| Formula | Space group | Case | Method | Result |
|---|---|---|---|---|
| Pd2CaAsP3 | Imm2, orthorhombic | +1.2% biaxial strain in the (001) plane | r2SCAN | energy relative to the unstrained cell 3.419 meV/atom; mean in-plane stress, positive in tension 2.250 GPa |
| Ga2AlAg3O6 | C2/m, monoclinic | -1% uniaxial strain along [001] | MS1 | energy relative to the unstrained cell 0.917 meV/atom; uniaxial stress, positive in tension -1.984 GPa |
| NaBiTi2O6 | R3 | - | r2SCAN+D3(BJ)-ATM | formation energy -2.68 eV per atom |
| AgPdPtSi | P4mm, tetragonal | - | MS-PBEl | density of states within about 0.2 eV of the Fermi level 0.276 states/eV per atom; mean Fermi velocity 7.328 10⁵ m/s |
| PdMoZr2 | P4/mmm, tetragonal | on the lattice of Ti2MoPd | r2SCAN | density of states within about 0.2 eV of the Fermi level 0.489 states/eV per atom; mean Fermi velocity 3.878 10⁵ m/s |
| PtNiCa2N | P4/mmm, tetragonal | - | PET-OMat-S (machine-learned potential) | lowest optical phonon at the zone centre (negative if imaginary) 58.15 cm⁻¹ |
| fluorine (F) | C2/m, monoclinic | at 4.5 GPa | rVV10 | volume 11.1 Å³ per atom |
| CdSnTe2 | P3m1, trigonal | +1.5% biaxial strain in the (0001) plane | r2SCAN | calculated band gap 0.25 eV |
| GaAsS4 | I-4, tetragonal | - | PET-MAD-S 1.6+D3(BJ) (machine-learned potential) | formation energy -0.44 eV per atom |
| Cd2Ca3P4 | C2/m, monoclinic | - | r2SCAN+D3(BJ)-ATM | volume 22.0 Å³ per atom |
| GaBiO2S | P4mm, tetragonal | - | PBEsol | electron effective mass 0.29 electron masses |
| LaNiAl4Ge2 | R-3m | +1% biaxial strain in the (0001) plane | HISS+SOC | volume 19.6 Å³ per atom |